Computed values

| Crystal | Symmetry | System | Method | Remark | Cell volume per atom [A^3/atom] |
|---|---|---|---|---|---|
| SnGaPtBaGe | Amm2, orthorhombic | superlattice with 2/2 periodicity | HSE | - | 23.4 |
| Ti2Co2SiGe | Pmc21 | 4 + 4 superlattice | HSE | - | 13.0 |
| Mn₂PdCo | R3̄m, rhombohedral | - | r²SCAN | doubtful | 14.0 |
| SnNi₆Sb | P3̄m1, trigonal | superlattice with 2/2 periodicity | r²SCAN | - | 12.6 |
| NaAgCdS2 | P3m1 | - | PET-OMAD-S (machine-learned potential) | - | 21.2 |
| InCdZr₆ | F4₁32, cubic | superlattice with 2/2 periodicity | r²SCAN | - | 22.3 |
| SnPbBiSbO4Cl2 | Cm | 2 + 2 superlattice | r²SCAN | - | 19.0 |
| CrHfCN | I-4m2 | 1 + 1 superlattice | LDA | - | 10.0 |
| HgAgHf₄N₂ | P6̄m2, hexagonal | superlattice with 1/1 periodicity | r²SCAN | - | 16.3 |
| Al₂NiSc | Cmcm, orthorhombic | - | SevenNet-l3i5 (machine-learned potential) | - | 15.9 |
| Mg4Ru2CuAg | P4/mmm | 2 + 2 superlattice | r²SCAN | - | 15.5 |
| In₃AgLa | I4mm, tetragonal | - | vdW-DF3-opt1 | - | 25.0 |
| Ni₂PtIr₃ | P3m1, trigonal | - | PET-OMat-S (machine-learned potential) | - | 13.7 |
| MoWN4 | P-6m2 | 2 + 2 superlattice | GGA-PBEsol | - | 9.4 |
| AgAu₄Ta | P4/mmm, tetragonal | - | PET-MAD-S 1.6 (machine-learned potential) | - | 17.6 |
| AuSc₂Hf | P4/mmm, tetragonal | - | PET-OMat-S (machine-learned potential) | - | 21.4 |
| Ni₅Fe | Cmmm, orthorhombic | - | GGA-PBEsol | - | 10.5 |
| Ga₂Pt₂La | P4/nmm, tetragonal | - | SevenNet-0 (machine-learned potential) | - | 19.9 |
| InCu₅ | P6̄2m, hexagonal | - | r²SCAN | - | 13.1 |
| GaAlCo₄Nb₂ | P4/mmm, tetragonal | superlattice with 1/1 periodicity | MS1 | - | 13.0 |
| CuPtW | P4/nmm, tetragonal | - | r²SCAN | - | 14.2 |
| SrPtSnSiGe | P4mm | 2 + 2 superlattice | HSE | - | 21.5 |
| RhIrW₂ | Pmma, orthorhombic | superlattice with 1/1 periodicity | GGA-PBEsol | - | 14.6 |
| Sc2SeSF2 | Pmm2 | 3 + 3 superlattice | r²SCAN | - | 14.5 |